Computed values

Formula  System  Theory  Remark  NQCC C_Q for ¹⁷O [MHz]  Asymmetry ηQ of the quadrupole coupling tensor
non-crystalline InGaZnO₄ formed by cooling at 270 kelvin per picosecond  O atom (bonded to 1 In, 1 Ga and 1 Zn at 1.83 to 2.17 Å), defect-free, melt-quenched sample 1  r²SCAN  such values missed their lab check; a learned potential made the glass  3.74  0.43